## Cd4Se3S (#31)
r2SCAN+rVV10 results
elastic constant C44: 12.5 GPa
elastic constant C55: 12.5 GPa
elastic constant C66: 13.5 GPa

## Li4FeTeO6 (#5)
r2SCAN+U results
magnetization M: 0.33 μB/atom

## MnH10C8O12 (#2)
r2SCAN+U+rVV10 shifted to the HSE06 gap results
n∞: 1.77
ε∞: 3.14
refractive index n (λ = 589 nm): 1.83
long-wavelength Δn: 0.468
birefringence at 589 nm: 0.530
Abbe value: 19

## C16H12O2S9 (#2)
r2SCAN+rVV10 results
number of electrons in occupied 2p states per C atom: 2.5
barycentre of the filled part of the C 2p band referenced to the valence band edge Ev: -6.61 eV
number of electrons in occupied 1s states per H atom: 0.6
barycentre of the filled part of the H 1s band referenced to the valence band edge Ev: -7.30 eV
number of electrons in occupied 2p states per O atom: 4.3
barycentre of the filled part of the O 2p band referenced to the valence band edge Ev: -6.00 eV